Simulation summary

Task: estimate the r²SCAN result for Ba3Au2Zn2P4 [P-3m1].
Answer: mean atomic volume 24 A^3/atom

Q: What does r2SCAN+rVV10 give for W4SeTe7 [Pm] (ε = +2.4% along [100], all other strain components zero) (remark: doubtful: two programs disagree under rev-vdW-DF2)?
A: The strain energy is 6.088 meV atom⁻¹.